Simulation summary

Q: What does DFT (r2SCAN) give for a substitutional Au impurity at the Zn site in monoclinic intermetallic CaZnAl in No. 12 (1/12 substitution)?
A: The electronic DOS in a window of about ±0.4 eV centered on the Fermi energy is 0.428 states/eV per atom.

Task: estimate the DFT (r2SCAN) result for rhombohedral intermetallic Y4Ag2InGa in No. 166.
Answer: electronic DOS in a window of about ±0.4 eV centered on the Fermi energy 0.646 states/eV per atom

Q: What does rVV10 give for SnW3Se8 in P-3m1?
A: The electronic DOS in a window of about ±0.4 eV centered on the Fermi energy is 0.633 states/eV per atom.

Q: What does DFT (r2SCAN) give for trigonal TaNbC (tantalum niobium carbide) in No. 156?
A: The electronic DOS in a window of about ±0.4 eV centered on the Fermi energy is 0.290 states/eV per atom.

Task: estimate the DFT (LDA) result for Ir2Sn in Pnma.
Answer: electronic DOS in a window of about ±0.4 eV centered on the Fermi energy 0.567 states/eV per atom

Q: What does DFT (PBEsol) give for a substitutional Ag impurity at the Cu site in tetragonal ZrCuGe (zirconium copper germanide) in No. 129 (1/8 substitution)?
A: The electronic DOS in a window of about ±0.4 eV centered on the Fermi energy is 0.399 states/eV per atom.

Task: estimate the r2SCAN+D3(BJ) result for a neutral Se antisite on the Sn site (site 2 of 2) in trigonal TaSn2S3Se3 in No. 156 (periodic cell with 36 atoms).
Answer: electronic DOS in a window of about ±0.4 eV centered on the Fermi energy 0.231 states/eV per atom

Q: What does BEEF-vdW give for a neutral vacant Fe site (site 5 of 5) in tetragonal Fe14AlSi (iron aluminum silicide) in No. 123 (periodic cell with 32 atoms)?
A: The electronic DOS in a window of about ±0.4 eV centered on the Fermi energy is 0.856 states/eV per atom, the spin polarization near the Fermi level is -26.73 %, the total magnetic moment per cell is 62.17 μ_B and the largest on-site spin moment is 2.628 μ_B.

Task: estimate the DFT (LDA) result for tetragonal Be2SnPbSb4 (beryllium tin lead antimonide) in No. 82.
Answer: electronic DOS in a window of about ±0.4 eV centered on the Fermi energy 0.130 states/eV per atom

Q: What does TM give for a neutral H interstitial in TaAu4 in C2/m (30-atom cell)?
A: The electronic DOS in a window of about ±0.4 eV centered on the Fermi energy is 0.590 states/eV per atom.

Q: What does optPBE-vdW give for a substitutional Li impurity at the Zn site in rhombohedral intermetallic Mg2Zn3Al in No. 166 (1/12 substitution)?
A: The electronic DOS in a window of about ±0.4 eV centered on the Fermi energy is 0.334 states/eV per atom.

Q: What does optB88-vdW give for a substitutional Bi impurity at the S site (site 3 of 4) in orthorhombic Nb2MoReS8 (niobium molybdenum rhenium sulfide) in No. 44 (1/16 substitution) (remark: doubtful: the average over energy may be far from the value at the Fermi level itself, and can even change the other way)?
A: The electronic DOS in a window of about ±0.4 eV centered on the Fermi energy is 0.545 states/eV per atom.

Q: What does AM05 give for tetragonal intermetallic TaNb2Mn3 in No. 123?
A: The electronic DOS in a window of about ±0.4 eV centered on the Fermi energy is 0.499 states/eV per atom.

Q: What does DFT (PBEsol) give for a neutral Cu antisite on the Al site (next to 11 Al, 2 Cu and 2 Ru) in orthorhombic intermetallic RuIrCu2Al8 in No. 21 (periodic cell with 36 atoms)?
A: The electronic DOS in a window of about ±0.4 eV centered on the Fermi energy is 0.371 states/eV per atom.

Q: What does DFT (r2SCAN) give for a substitutional Pt impurity at the Au site (next to 6 Bi and 2 Cu) in trigonal intermetallic Au2Cu4Sn3Bi3 in No. 156 (1/6 substitution)?
A: The electronic DOS in a window of about ±0.4 eV centered on the Fermi energy is 0.405 states/eV per atom.

Task: estimate the DFT (r2SCAN) result for a neutral vacant In site in tetragonal intermetallic Ti3Ir4In in No. 123 (periodic cell with 32 atoms).
Answer: electronic DOS in a window of about ±0.4 eV centered on the Fermi energy 0.544 states/eV per atom

Q: What does DFT (PBEsol) give for tetragonal Pt12Si3Ge in No. 111?
A: The electronic DOS in a window of about ±0.4 eV centered on the Fermi energy is 0.387 states/eV per atom and the max. Γ phonon freq. (computed cell) is 407.7 cm^-1.

Q: What does hybrid DFT (HSE06) give for trigonal intermetallic Ba6Pt2Au in No. 162?
A: The electronic DOS in a window of about ±0.4 eV centered on the Fermi energy is 0.588 states/eV per atom.

Task: estimate the DFT (r2SCAN) result for tetragonal intermetallic Ti3Ru2Cu in No. 123.
Answer: electronic DOS in a window of about ±0.4 eV centered on the Fermi energy 0.634 states/eV per atom

Q: What does DFT (r2SCAN) give for TiRuAgAl in I-4m2?
A: The electronic DOS in a window of about ±0.4 eV centered on the Fermi energy is 0.698 states/eV per atom.

Task: estimate the DFT (PBEsol) result for a substitutional Tl impurity at the Al site in tetragonal intermetallic Au5Ag4Al in No. 123 (1/4 substitution).
Answer: electronic DOS in a window of about ±0.4 eV centered on the Fermi energy 0.278 states/eV per atom

Q: What does hybrid DFT (HSE06) give for a neutral Pd vacancy (site 4 of 5) in WPd12In3 in P4/mmm (32-atom cell)?
A: The electronic DOS in a window of about ±0.4 eV centered on the Fermi energy is 0.318 states/eV per atom.

Q: What does HISS give for a neutral H interstitial defect in rhombohedral Y8As3PS3 in No. 166 (periodic cell with 30 atoms)?
A: The electronic DOS in a window of about ±0.4 eV centered on the Fermi energy is 0.290 states/eV per atom.

Task: estimate the DFT (r2SCAN) result for a substitutional Zr impurity at the Y site (next to 3 S, 1 Se and 2 Si) in monoclinic Y4SiSeS2 in No. 10 (1/16 substitution).
Answer: electronic DOS in a window of about ±0.4 eV centered on the Fermi energy 0.334 states/eV per atom